Calculated properties

Calculations on the ligand transfer O* + MoF6 → O-MoF5* + F*, which hands F to a top Sn atom (originally bonded to 5 O) on (110)-oriented rutile SnO2 with a bare surface (A = 1.29 nm² per surface cell) with r2SCAN+rVV10 (remark: sensitive to the slab's thickness; the saddle may be that of another motion) yield a Bader charge of the reacting Sn atom at the transition state of 2.65 e, a Bader charge of the reacting O atom at the transition state of -1.18 e, a Bader charge of the reacting Mo atom at the transition state of 3.16 e and a Bader charge of the reacting F atom at the transition state of -0.74 e.